Calculated properties

K3NpSi2O8 in C2/m by r2SCAN shifted to the HSE06 gap -> refractive index n (λ → ∞) 1.73, high-frequency dielectric constant 3.00, refractive index at 589 nm 1.77, static electronic birefringence 0.063, birefringence Δn at 589 nm 0.072, Abbe no. 28
Cu2GeMgTe4 in I-42m, no. 121 by r2SCAN+rVV10 shifted to the HSE06 gap -> refractive index n (λ → ∞) 3.28, high-frequency dielectric constant 10.8, refractive index at 589 nm 2.87, static electronic birefringence 0.219, birefringence Δn at 589 nm 0.049, lowest photon energy with direct absorption coefficient α_dir ≥ 1 μm⁻¹ 0.98 eV
C28H24N8O10Zn in P-1 by r2SCAN+rVV10 shifted to the HSE06 gap -> refractive index n (λ → ∞) 1.86, high-frequency dielectric constant 3.45, refractive index at 589 nm 1.94, static electronic birefringence 0.590, birefringence Δn at 589 nm 0.724, Abbe no. 11
NbO5Ta in P21/c, no. 14 by r2SCAN shifted to the HSE06 gap -> refractive index n (λ → ∞) 1.94, high-frequency dielectric constant 3.78, refractive index at 589 nm 2.01, static electronic birefringence 0.031, birefringence Δn at 589 nm 0.032, Abbe no. 21
CsEuVS4 in P21/m by r2SCAN+rVV10 shifted to the HSE06 gap -> refractive index n (λ → ∞) 2.52, high-frequency dielectric constant 6.37, refractive index at 589 nm 2.21, static electronic birefringence 0.354, birefringence Δn at 589 nm 0.337, lowest photon energy with direct absorption coefficient α_dir ≥ 1 μm⁻¹ 1.31 eV
Ag2K2NpS4 in C2/m, no. 12 by r2SCAN shifted to the HSE06 gap -> refractive index n (λ → ∞) 2.34, high-frequency dielectric constant 5.48, refractive index at 589 nm 2.62, static electronic birefringence 0.257, birefringence Δn at 589 nm 0.569, lowest photon energy with direct absorption coefficient α_dir ≥ 1 μm⁻¹ 2.07 eV
Cs2Cu3F12Zr in P21/m, no. 11 by r2SCAN shifted to the HSE06 gap -> refractive index n (λ → ∞) 1.51, high-frequency dielectric constant 2.29, refractive index at 589 nm 1.53, static electronic birefringence 0.072, birefringence Δn at 589 nm 0.081, Abbe no. 55
Na3O3PSe in R3c, no. 161 by r2SCAN shifted to the HSE06 gap -> refractive index n (λ → ∞) 1.73, high-frequency dielectric constant 3.00, refractive index at 589 nm 1.76, static electronic birefringence 0.127, birefringence Δn at 589 nm 0.141, Abbe no. 33
C16H14S4 in P21/c by r2SCAN+rVV10 shifted to the HSE06 gap -> refractive index n (λ → ∞) 1.97, high-frequency dielectric constant 3.89, refractive index at 589 nm 2.08, static electronic birefringence 0.492, birefringence Δn at 589 nm 0.604, Abbe no. 10
C16H4N2S2F6 in P-1, no. 2 by r2SCAN+rVV10 shifted to the HSE06 gap -> refractive index n (λ → ∞) 2.01, high-frequency dielectric constant 4.03, refractive index at 589 nm 2.22, static electronic birefringence 0.904, birefringence Δn at 589 nm 1.318, lowest photon energy with direct absorption coefficient α_dir ≥ 1 μm⁻¹ 3.00 eV
CaMg14MnO16 in P4/mmm, no. 123 by r2SCAN+U shifted to the HSE06 gap -> refractive index n (λ → ∞) 1.73, high-frequency dielectric constant 3.01, refractive index at 589 nm 1.75, static electronic birefringence 0.011, birefringence Δn at 589 nm 0.012, Abbe no. 56
ClF6Rb in R-3, no. 148 by r2SCAN shifted to the HSE06 gap -> refractive index n (λ → ∞) 1.78, high-frequency dielectric constant 3.16, refractive index at 589 nm 1.84, static electronic birefringence 0.010, birefringence Δn at 589 nm 0.009, Abbe no. 16
C17H13F3O2S in P-1, no. 2 by r2SCAN+rVV10 shifted to the HSE06 gap -> refractive index n (λ → ∞) 1.77, high-frequency dielectric constant 3.14, refractive index at 589 nm 1.84, static electronic birefringence 0.255, birefringence Δn at 589 nm 0.309, Abbe no. 14
HoTe2Tl in R-3m, no. 166 by r2SCAN+rVV10 shifted to the HSE06 gap -> refractive index n (λ → ∞) 2.97, high-frequency dielectric constant 8.84, refractive index at 589 nm 3.40, static electronic birefringence 0.081, birefringence Δn at 589 nm 0.082, lowest photon energy with direct absorption coefficient α_dir ≥ 1 μm⁻¹ 2.50 eV
AlCl8Li5 in Cmmm, no. 65 by r2SCAN shifted to the HSE06 gap -> refractive index n (λ → ∞) 1.71, high-frequency dielectric constant 2.91, refractive index at 589 nm 1.72, static electronic birefringence 0.007, birefringence Δn at 589 nm 0.008, Abbe no. 53
C9H10ClCuNO3P in P-1, no. 2 by r2SCAN+rVV10 shifted to the HSE06 gap -> refractive index n (λ → ∞) 1.84, high-frequency dielectric constant 3.40, refractive index at 589 nm 1.92, static electronic birefringence 0.431, birefringence Δn at 589 nm 0.513, Abbe no. 14
BCdGaO4 in I-4, no. 82 by r2SCAN shifted to the HSE06 gap -> refractive index n (λ → ∞) 1.77, high-frequency dielectric constant 3.12, refractive index at 589 nm 1.79, static electronic birefringence 0.021, birefringence Δn at 589 nm 0.021, Abbe no. 44
NiMnV4O12 in C2 by r2SCAN+U shifted to the HSE06 gap -> refractive index n (λ → ∞) 2.16, high-frequency dielectric constant 4.66, refractive index at 589 nm 2.29, static electronic birefringence 0.160, birefringence Δn at 589 nm 0.221, lowest photon energy with direct absorption coefficient α_dir ≥ 1 μm⁻¹ 2.75 eV
CeCl6K3 in R-3, no. 148 by r2SCAN+U shifted to the HSE06 gap -> refractive index n (λ → ∞) 1.50, high-frequency dielectric constant 2.26, refractive index at 589 nm 1.52, static electronic birefringence 0.007, birefringence Δn at 589 nm 0.007, Abbe no. 62
Li3Sc3Se8Zr in R-3m, no. 166 by r2SCAN shifted to the HSE06 gap -> refractive index n (λ → ∞) 2.73, high-frequency dielectric constant 7.46, refractive index at 589 nm 3.15, static electronic birefringence 0.274, birefringence Δn at 589 nm 0.527, lowest photon energy with direct absorption coefficient α_dir ≥ 1 μm⁻¹ 1.89 eV
CaO12Tl4U3 in Im-3m, no. 229 by r2SCAN shifted to the HSE06 gap -> refractive index n (λ → ∞) 2.26, high-frequency dielectric constant 5.12, refractive index at 589 nm 2.35, Abbe no. 18, lowest photon energy with direct absorption coefficient α_dir ≥ 1 μm⁻¹ 3.42 eV, calculated absorption onset energy minus bandgap 0.34 eV
ordered Hf0.5Ti0.5GeO4 in I-4m2, no. 119 by r2SCAN shifted to the HSE06 gap -> refractive index n (λ → ∞) 2.07, high-frequency dielectric constant 4.28, refractive index at 589 nm 2.12, static electronic birefringence 0.080, birefringence Δn at 589 nm 0.082, Abbe no. 28
C6H6N4NiS2 in P212121 by r2SCAN+rVV10 shifted to the HSE06 gap -> refractive index n (λ → ∞) 1.80, high-frequency dielectric constant 3.24, refractive index at 589 nm 1.84, static electronic birefringence 0.145, birefringence Δn at 589 nm 0.137, Abbe no. 26
FrLu3F10 in P3m1 by r2SCAN shifted to the HSE06 gap -> refractive index n (λ → ∞) 1.49, high-frequency dielectric constant 2.23, refractive index at 589 nm 1.50, static electronic birefringence 0.000, birefringence Δn at 589 nm 0.000, Abbe no. 100
CrSb2Se6Tl3 in C2/m, no. 12 by r2SCAN+rVV10 shifted to the HSE06 gap -> refractive index n (λ → ∞) 4.18, high-frequency dielectric constant 17.5, refractive index at 589 nm 5.02, static electronic birefringence 0.160, birefringence Δn at 589 nm 0.359, lowest photon energy with direct absorption coefficient α_dir ≥ 1 μm⁻¹ 0.95 eV
BrLaO in P4/nmm, no. 129 by r2SCAN shifted to the HSE06 gap -> refractive index n (λ → ∞) 2.02, high-frequency dielectric constant 4.08, refractive index at 589 nm 2.06, static electronic birefringence 0.047, birefringence Δn at 589 nm 0.049, Abbe no. 36 [observed: BrLaO (tetragonal, P4/nmm): refractive index 2 (Tb- or Tm-doped phosphor)]
NpRb2SnTe4 in P2/m, no. 10 by r2SCAN+rVV10 shifted to the HSE06 gap -> refractive index n (λ → ∞) 3.25, high-frequency dielectric constant 10.6, refractive index at 589 nm 3.31, static electronic birefringence 1.133, birefringence Δn at 589 nm 0.793, lowest photon energy with direct absorption coefficient α_dir ≥ 1 μm⁻¹ 0.56 eV
NaBiSe2 in R-3m by r2SCAN+rVV10 shifted to the HSE06 gap -> refractive index n (λ → ∞) 3.17, high-frequency dielectric constant 10.0, refractive index at 589 nm 3.82, static electronic birefringence 0.263, birefringence Δn at 589 nm 0.537, lowest photon energy with direct absorption coefficient α_dir ≥ 1 μm⁻¹ 2.15 eV
FrI5Rb4 in R-3m, no. 166 by r2SCAN shifted to the HSE06 gap + SOC -> refractive index n (λ → ∞) 1.71, high-frequency dielectric constant 2.91, refractive index at 589 nm 1.75, static electronic birefringence 0.003, birefringence Δn at 589 nm 0.004, Abbe no. 26
AgAsIn2S2 in I-4m2, no. 119 by r2SCAN+rVV10 shifted to the HSE06 gap -> refractive index n (λ → ∞) 2.85, high-frequency dielectric constant 8.10, refractive index at 589 nm 2.87, static electronic birefringence 0.030, birefringence Δn at 589 nm 0.090, lowest photon energy with direct absorption coefficient α_dir ≥ 1 μm⁻¹ 0.82 eV
F6LaTi in Immm, no. 71 by r2SCAN+U shifted to the HSE06 gap -> refractive index n (λ → ∞) 1.42, high-frequency dielectric constant 2.02, refractive index at 589 nm 1.43, static electronic birefringence 0.004, birefringence Δn at 589 nm 0.006, Abbe no. 51
C8H20Cl4N2Pb in P21/c, no. 14 by r2SCAN+rVV10 shifted to the HSE06 gap -> refractive index n (λ → ∞) 1.74, high-frequency dielectric constant 3.01, refractive index at 589 nm 1.77, static electronic birefringence 0.025, birefringence Δn at 589 nm 0.033, Abbe no. 27